Computed values

- Ba1 Cl1 F1 [P4/nmm], same cell size and shape as EuFCl: DD-PBE0 calculated energy band gap 7.32 eV
- ordered Mg₀.₂₅Hg₀.₅Zn₀.₂₅Te [Pmm2]: MACE-MPA-0 (machine-learned potential) B_0 37 GPa
- CaLaIr2Sn2 [P4mm]: r²SCAN average volume per atom 24.1 A^3/atom
- Al4 S1 Sb4 Zn1 [R3m], under +1.12% shear between [0001] and [11̄00]: GGA-PBEsol (remark: without LO-TO splitting) highest-frequency Γ mode without LO–TO splitting 429 cm-1